When AgAuGa2Se4 (silver gold gallium selenide) [#10] is calculated with r²SCAN+D3(BJ)+SOC, the effective mass of electrons is 0.73 mₑ.
We ran DFT-r2SCAN on RbNaNb2O6 [Pm] (remark: doubtful: the cell's symmetry or starting geometry may have kept it from a lower structure) and found that its effective mass of electrons is 0.45 mₑ.
When HfZr2S4Se2 [#164] is calculated with HSE06+D3(BJ), the effective mass of electrons is 0.54 mₑ.
We ran DFT-PBEsol on Pb2HgS2Se [#164] and found that its effective mass of electrons is 0.22 mₑ.
We ran DFT-r2SCAN on Na2Li2CaP2 [R-3m] and found that its effective mass of electrons is 0.46 mₑ.
We ran optB86b-vdW on Ga4AlP4As [#44] and found that its effective mass of electrons is 0.21 mₑ.
We ran DFT (LDA) on NaCaP (sodium calcium phosphide) [#129] (remark: doubtful) and found that its effective mass of electrons is 0.26 mₑ.
We ran N12 on Cs6OTe2 [#225] and found that its effective mass of electrons is 0.29 mₑ.
When Ca2AsP3N8 [P1] is calculated with DFT-PBEsol, the effective mass of electrons is 0.98 mₑ.
When SrSnSe2 (strontium tin selenide) [#8] is calculated with DFT-r2SCAN, the effective mass of electrons is 0.22 mₑ.
When CsRb2KI4 (cesium rubidium potassium iodide) [#65] is calculated with DFT-PBEsol, the effective mass of electrons is 0.33 mₑ.
When Au2Al2SSe3 [#5] is calculated with DFT-PBEsol, the effective mass of electrons is 0.28 mₑ.
We ran TM on SrBiBO4 [C2/m] and found that its effective mass of electrons is 0.90 mₑ.
We ran DFT-PBEsol on SnZn3TeSe3 [#6] and found that its effective mass of electrons is 0.27 mₑ.
When Cd2Zn2SeS3 [C2] is calculated with r²SCAN+D3(BJ), the effective mass of electrons is 0.16 mₑ.
When KN3 (potassium nitride) [#166] is calculated with DFT-PBEsol, the effective mass of electrons is 1.09 mₑ.
When Rb2TeBr4I2 [C2/m] is calculated with DFT (LDA), the effective mass of electrons is 0.44 mₑ.
We ran DFT-PBEsol on Ba2TeCl2 [#164] and found that its effective mass of electrons is 0.59 mₑ.
We ran DFT-r2SCAN on KScC2O6 [R-3] and found that its effective mass of electrons is 1.23 mₑ.
We ran TPSS on Cs2SeF4Cl2 [#87] (remark: doubtful) and found that its effective mass of electrons is 2.16 mₑ.
We ran MS-PBEl on Ag2Ga2Te3S [#5] and found that its effective mass of electrons is 0.08 mₑ.
When Ba4TeSeH4 [#65] is calculated with MS2, the effective mass of electrons is 0.49 mₑ.
When InGa4PAs4 [#160] is calculated with DFT-r2SCAN, the effective mass of electrons is 0.05 mₑ.
We ran AM05+U on Cd4ZnSe2Te3 [#160] (remark: doubtful: the gap is so narrow that the bands may be inverted) and found that its effective mass of electrons is 0.05 mₑ.